First-principles data

| Compound | Symmetry | System | Functional | Result |
|---|---|---|---|---|
| AgPb | - | (110) film, about 13 Å thick, with Li for the outermost Ag | PBE | ⟨d_NN⟩ 3.066 angstrom; vertical distance between the top and bottom atoms 10.03 angstrom; shortest interatomic distance between a substituted site and the remainder of the film 3.062 angstrom |
| zinc tin antimonide (11-20) | R3m, rhombohedral | 4.4 Å film | PBEsol | ⟨d_NN⟩ 2.657 angstrom; film thickness measured between the outermost atomic centers 3.020 angstrom; shortest interatomic distance d_min 2.591 angstrom |
| Sr2MnO4 | - | film, in (001) orientation,, about 12 Å thick, with Pb for the outermost Sr | PBE | ⟨d_NN⟩ 2.106 angstrom; vertical distance between the top and bottom atoms 10.08 angstrom; shortest interatomic distance between a substituted site and the remainder of the film 2.655 angstrom |
| In4Se3S | Cm, monoclinic | isolated sheet, 1 layer | PBE+D3(BJ) | ⟨d_NN⟩ 2.616 angstrom; vertical distance between the top and bottom atoms 5.435 angstrom; a-axis lattice constant 3.989 angstrom; lattice constant b 6.902 angstrom |
| beta-Sn | I41/amd | (100) surface, 11.7 Å film | PBEsol | ⟨d_NN⟩ 2.971 angstrom; film thickness measured between the outermost atomic centers 8.835 angstrom; shortest interatomic distance d_min 2.971 angstrom |
| Ge3C | P-4m2 | (100) surface, 16.3 Å film | PBEsol | ⟨d_NN⟩ 2.148 angstrom; film thickness measured between the outermost atomic centers 16.05 angstrom; shortest interatomic distance d_min 1.930 angstrom |
| indium(I) iodide (001) | Cmcm, orthorhombic | 7.0 Å film | PBEsol | ⟨d_NN⟩ 3.206 angstrom; film thickness measured between the outermost atomic centers 4.558 angstrom; shortest interatomic distance d_min 3.074 angstrom |
| BiSbI5Br | - | sheet | PBE | ⟨d_NN⟩ 2.995 angstrom; vertical distance between the top and bottom atoms 3.680 angstrom; a-axis lattice constant 7.636 angstrom; lattice constant b 7.642 angstrom; mean I–neighbor distance (2 nearest neighbors) 3.086 angstrom; mean Br–neighbor distance (2 nearest neighbors) 2.901 angstrom |